Simulation summary

nitrided Si(001)/SiO2 stack, Si dangling bond (backed by three Si, a model of the Pb1 centre) (charge -1; 0.3 Å into the Si from the interface; nearest its centre are Si at 0.0 Å, Si at 2.3 Å and Si at 2.4 Å) in a stack / PBEsol on HSE06 geometries (remark: atoms' shifts narrowly missed their lab check; one small model of the interface) / initial-state O 1s binding energy shift due to the defect, for a single atom 3.5 Å from the defect centre: -0.52 eV / initial-state O 1s binding energy shift due to the defect, for a single atom 3.6 Å from the defect centre: -0.54 eV / initial-state Si 2p binding energy shift due to the defect, for a single atom 3.8 Å from the defect centre: -0.40 eV / defect-induced ΔE_B(Si 2p) (initial state, one atom 3.9 Å from the defect center, lower of 2 distinct values there): -0.45 eV / mean initial-state Si 2p core-electron binding energy shift (ΔCEBE) induced by the defect on 2 atoms lying 3.9 Å from its centre, the higher in value of 2 classes at that radius: -0.37 eV / initial-state O 1s binding energy shift due to the defect, for a single atom 3.9 Å from the defect centre: -0.31 eV